Compound & Symmetry & Method & Shear modulus (Hill average) [GPa] & Young's modulus (Hill average) [GPa] & Poisson's ratio (Hill average) & Vickers hardness (empirical estimate) [GPa] & Longitudinal speed of sound in a polycrystal [km/s] & Transverse speed of sound in a polycrystal [km/s] \\
\hline
In4AlAs2Sb3 & Imm2 & GGA-PBEsol & 23.79 & 61.51 & 0.293 & 3.592 & 3.874 & 2.098 \\